Task: estimate the r²SCAN result for C5 Ca2 Ni3 Sr2 in C2/m.
Answer: reflectance (450 nm) 31 %, reflectance (550 nm) 34 %, reflectance (633 nm) 35 % and reflectance (650 nm) 35 %

Task: estimate the r²SCAN result for C1 Hf1 In1 Sc2 in P4/mmm.
Answer: reflectance (450 nm) 56 %, reflectance (550 nm) 49 %, reflectance (633 nm) 47 % and reflectance (650 nm) 47 %

Q: What does r²SCAN give for Rh1 Y2 Zn1 in P21/m?
A: The reflectance (450 nm) is 48 %, the reflectance (550 nm) is 48 %, the reflectance (633 nm) is 55 % and the reflectance (650 nm) is 56 %.

Task: estimate the r²SCAN result for Ca1 Mg4 Zn2 in P42/mnm.
Answer: reflectance (450 nm) 76 %, reflectance (550 nm) 80 %, reflectance (633 nm) 80 % and reflectance (650 nm) 81 %

Task: estimate the r²SCAN result for ZrAu8 in I4/mmm.
Answer: reflectance (450 nm) 49 %, reflectance (550 nm) 39 %, reflectance (633 nm) 61 % and reflectance (650 nm) 65 %

Q: What does r²SCAN give for P4 Rh7 Y3 in C2/m?
A: The reflectance (450 nm) is 46 %, the reflectance (550 nm) is 52 %, the reflectance (633 nm) is 52 % and the reflectance (650 nm) is 52 %.

Task: estimate the r²SCAN result for Ge1 Pd1 Sb1 in P21/c.
Answer: reflectance (450 nm) 60 %, reflectance (550 nm) 60 %, reflectance (633 nm) 60 % and reflectance (650 nm) 60 %

Task: estimate the r²SCAN result for Ca1 Cd4 in Immm.
Answer: reflectance (450 nm) 62 %, reflectance (550 nm) 65 %, reflectance (633 nm) 66 % and reflectance (650 nm) 67 %

Task: estimate the r²SCAN result for Ir2 Mg2 Si1 in P4/mbm.
Answer: reflectance (450 nm) 48 %, reflectance (550 nm) 53 %, reflectance (633 nm) 51 % and reflectance (650 nm) 52 %

Q: What does r²SCAN give for Al1 Ca2 Ge3 Pd4 in P-4m2?
A: The reflectance (450 nm) is 55 %, the reflectance (550 nm) is 69 %, the reflectance (633 nm) is 66 % and the reflectance (650 nm) is 66 %.

Task: estimate the r²SCAN result for Au8 Ga2 Sn1 in C2/m.
Answer: reflectance (450 nm) 67 %, reflectance (550 nm) 71 %, reflectance (633 nm) 73 % and reflectance (650 nm) 73 %

Task: estimate the r²SCAN result for Ba3 Pd4 Zn2 in C2/m.
Answer: reflectance (450 nm) 45 %, reflectance (550 nm) 43 %, reflectance (633 nm) 47 % and reflectance (650 nm) 49 %

Task: estimate the r²SCAN result for Ca1 In6 Sn5 in Immm.
Answer: reflectance (450 nm) 84 %, reflectance (550 nm) 84 %, reflectance (633 nm) 82 % and reflectance (650 nm) 82 %

Q: What does r²SCAN give for Hf1 Pt1 Sr1 in P4/nmm?
A: The reflectance (450 nm) is 30 %, the reflectance (550 nm) is 48 %, the reflectance (633 nm) is 50 % and the reflectance (650 nm) is 49 %.

Q: What does r²SCAN give for Au1 Ca2 Pt4 Si3 in P-4m2?
A: The reflectance (450 nm) is 45 %, the reflectance (550 nm) is 58 %, the reflectance (633 nm) is 62 % and the reflectance (650 nm) is 62 %.

Task: estimate the r²SCAN result for As2 Co1 La1 Ni1 in P4/nmm.
Answer: reflectance (450 nm) 43 %, reflectance (550 nm) 46 %, reflectance (633 nm) 43 % and reflectance (650 nm) 43 %

Task: estimate the r²SCAN result for Ge3 Ir1 La2 in Pmm2.
Answer: reflectance (450 nm) 47 %, reflectance (550 nm) 50 %, reflectance (633 nm) 52 % and reflectance (650 nm) 53 %

Q: What does r²SCAN give for Al4 Ga1 Pd1 in I41/amd?
A: The reflectance (450 nm) is 66 %, the reflectance (550 nm) is 54 %, the reflectance (633 nm) is 48 % and the reflectance (650 nm) is 47 %.

Q: What does r²SCAN give for La4Ir2In5 in P2/m?
A: The reflectance (450 nm) is 51 %, the reflectance (550 nm) is 55 %, the reflectance (633 nm) is 58 % and the reflectance (650 nm) is 59 %.

Q: What does r2SCAN+rVV10 give for Ag1 La2 Sb4 in P-4m2?
A: The reflectance (450 nm) is 40 %, the reflectance (550 nm) is 36 %, the reflectance (633 nm) is 40 % and the reflectance (650 nm) is 42 %.

Task: estimate the r²SCAN result for Ba2RhZrO6 in Fm-3m.
Answer: reflectance (450 nm) 17 %, reflectance (550 nm) 15 %, reflectance (633 nm) 18 % and reflectance (650 nm) 18 %

Task: estimate the r²SCAN result for Ag1 Au2 Y1 in Fm-3m.
Answer: reflectance (450 nm) 54 %, reflectance (550 nm) 77 %, reflectance (633 nm) 81 % and reflectance (650 nm) 82 %

Task: estimate the r²SCAN result for Al6 Cu6 Zr1 in Immm.
Answer: reflectance (450 nm) 53 %, reflectance (550 nm) 55 %, reflectance (633 nm) 56 % and reflectance (650 nm) 56 %

Q: What does r²SCAN give for Ag4 Al2 Ga1 in P3m1?
A: The reflectance (450 nm) is 75 %, the reflectance (550 nm) is 73 %, the reflectance (633 nm) is 73 % and the reflectance (650 nm) is 73 %.

Task: estimate the r²SCAN result for Ca3Ag8 in Im-3m.
Answer: reflectance (450 nm) 71 %, reflectance (550 nm) 75 %, reflectance (633 nm) 78 % and reflectance (650 nm) 78 %

Q: What does r²SCAN give for Ag1 Mg3 Pd3 Zn2 in P-62m?
A: The reflectance (450 nm) is 58 %, the reflectance (550 nm) is 67 %, the reflectance (633 nm) is 70 % and the reflectance (650 nm) is 70 %.

Q: What does r²SCAN give for Au6 Hf1 Y1 in Pmm2?
A: The reflectance (450 nm) is 44 %, the reflectance (550 nm) is 53 %, the reflectance (633 nm) is 53 % and the reflectance (650 nm) is 54 %.

Task: estimate the r²SCAN result for Ga3 Ir2 Sr1 in Cmcm.
Answer: reflectance (450 nm) 43 %, reflectance (550 nm) 46 %, reflectance (633 nm) 57 % and reflectance (650 nm) 58 %

Task: estimate the r²SCAN result for Ca3CuSi3 in C2/m.
Answer: reflectance (450 nm) 47 %, reflectance (550 nm) 43 %, reflectance (633 nm) 40 % and reflectance (650 nm) 39 %

Task: estimate the r²SCAN result for In2 Sn1 Zr9 in P4/mmm.
Answer: reflectance (450 nm) 54 %, reflectance (550 nm) 56 %, reflectance (633 nm) 57 % and reflectance (650 nm) 58 %

Q: What does r²SCAN give for Y2IrCu2 in C2/c?
A: The reflectance (450 nm) is 52 %, the reflectance (550 nm) is 51 %, the reflectance (633 nm) is 51 % and the reflectance (650 nm) is 51 %.

Q: What does r²SCAN give for U5Re3C8 in P4/mbm?
A: The reflectance (450 nm) is 46 %, the reflectance (550 nm) is 47 %, the reflectance (633 nm) is 50 % and the reflectance (650 nm) is 51 %.